DFT results

Formula	System	Method	Remark	Result
amorphous InGaZnO<sub>4</sub> surface bearing 6.9 OH groups per nm²	reaction O-H* + O-W(NtBu)2(NMe2)* → (O)2W(NtBu)2* + HNMe2 (later ligand exchange; following O-H* + W(NtBu)2(NMe2)2 → O-W(NtBu)2(NMe2)* + HNMe2; the grafted W is bonded to one O and one OH of the surface), lateral cell area of 1.16 nm²	RPBE//r2SCAN+rVV10	r2SCAN+rVV10 missed its lab check on barriers; one patch of a glass that a learned potential made	activation barrier 1.03 eV; reverse barrier (from the adsorbed products) 0.34 eV
dried amorphous SiO2, with strained, exposed Si and 1.4 free OH per nm²	C atom (bonded to H and 2 C; one of 3 alike) of intact adsorbed pyridine, coverage 0.69 per nm²	r2SCAN ΔSCF on r2SCAN+rVV10 geometries	not checked against measurements; one small patch, and a learned potential made the glass; the surface is metastable, as it has a lower form; less sure, as electrons probably drifted into a level that the hole pulls down	core-level C 1s binding-energy shift (relative to C bonded to H and 2 C in gaseous pyridine, 1.39 and 1.39 Å from its heavy neighbours) 1.29 eV; final-state (screening) part of the C 1s shift (relative to C bonded to H and 2 C in gaseous pyridine, 1.39 and 1.39 Å from its heavy neighbours) -0.72 eV